Calculated properties

ordered WZrS2.5Se1.5 in P3m1 was studied in rev-vdW-DF2, where its formation energy equals -0.98 eV atom⁻¹. Within GGA-PBEsol, LaB6 in Pm-3m is found to have a formation energy of -0.56 eV atom⁻¹. As measured, LaB6 (Pm-3m) has a formation enthalpy of -400.4 kJ/mol (298 K, solution calorimetry in Pt).